r2SCAN run on Sr2CaSe3 in Cmcm, +1.12% shear strain between [001] and [010] finished: hole effective mass (harmonic mean over directions) = 0.403 m₀, strain energy Es = 0.266 meV per atom, shear stress τ = 0.255 GPa
LAK run on tetragonal Cs2Ba2PAs in P4mm (remark: doubtful) finished: hole effective mass (harmonic mean over directions) = 1.171 m₀